Simulation summary

Te37Sb25Se21Ge17 glass by r2SCAN meta-GGA (remark: a learned potential made the glass) → static dielectric constant 33.3
SnO2-In2O3-Ga2O3-HfO2 glass (molar ratio 57:19.2:13.2:10.6) by r2SCAN meta-GGA (remark: a learned potential made the glass) → static dielectric constant 14.0
ZrO2-Al2O3 glass (molar ratio 96.9:3.1) by r2SCAN meta-GGA (remark: a learned potential made the glass) → static dielectric constant 23.4
amorphous Al42Y32Hf26 oxynitride with 35% N by r2SCAN meta-GGA (remark: a learned potential made the glass) → static dielectric constant 15.6
HfO2-La2O3 glass (molar ratio 95.3:4.7) by r2SCAN meta-GGA (remark: a learned potential made the glass) → static dielectric constant 20.2
amorphous Hf63Al37 oxide by r2SCAN meta-GGA (remark: a learned potential made the glass) → static dielectric constant 15.6
amorphous Sn80Ga10In10 oxide by r2SCAN meta-GGA (remark: a learned potential made the glass) → static dielectric constant 13.4
GeO2-SiO2-Nb2O5 glass (molar ratio 71.4:20.5:8.1) by r2SCAN meta-GGA (remark: a learned potential made the glass) → static dielectric constant 6.00
Ge31Se31As26P12 glass by r2SCAN meta-GGA (remark: a learned potential made the glass) → static dielectric constant 15.9
amorphous Si71Al29 oxynitride with 30% N by r2SCAN meta-GGA (remark: a learned potential made the glass) → static dielectric constant 6.53
SiO2-B2O3-Li2O glass (molar ratio 76.5:16.7:6.8) by r2SCAN meta-GGA (remark: a learned potential made the glass) → static dielectric constant 4.28
La2O3-HfO2-Y2O3-Ta2O5 glass (molar ratio 41.7:33.3:13.3:11.7) by r2SCAN meta-GGA (remark: a learned potential made the glass) → static dielectric constant 22.5
amorphous Ge28Te45S17Se10 by r2SCAN meta-GGA (remark: a learned potential made the glass) → static dielectric constant 15.4
Ta2O5-HfO2-ZrO2 glass (molar ratio 29.9:46.8:23.4) by r2SCAN meta-GGA (remark: a learned potential made the glass) → static dielectric constant 22.2
La0.39Sc0.34Hf0.27O0.65N0.65 glass by r2SCAN meta-GGA (remark: a learned potential made the glass) → static dielectric constant 24.2
amorphous Ta64Hf26La10 oxide by r2SCAN meta-GGA (remark: a learned potential made the glass) → static dielectric constant 18.8
Si0.56Zr0.24Al0.2O0.76N0.76 glass by r2SCAN meta-GGA (remark: a learned potential made the glass) → static dielectric constant 11.5
amorphous Ge11Sb9Te56Se24 by r2SCAN meta-GGA (remark: a learned potential made the glass) → static dielectric constant 21.9
Al0.77Si0.18Zr0.05O0.71N0.6 glass by r2SCAN meta-GGA (remark: a learned potential made the glass) → static dielectric constant 10.2
Al0.59Si0.34Hf0.07O0.75N0.64 glass by r2SCAN meta-GGA (remark: a learned potential made the glass) → static dielectric constant 9.20
Al2O3-TiO2 glass (molar ratio 63.9:36.1) by r2SCAN meta-GGA (remark: a learned potential made the glass) → static dielectric constant 11.8
Si34Ge33Te33 glass by r2SCAN meta-GGA (remark: a learned potential made the glass) → static dielectric constant 19.2
Ge45Se33As22 glass by r2SCAN meta-GGA (remark: a learned potential made the glass) → static dielectric constant 18.8
amorphous Ga17Ge10Te43S30 by r2SCAN meta-GGA (remark: a learned potential made the glass) → static dielectric constant 17.3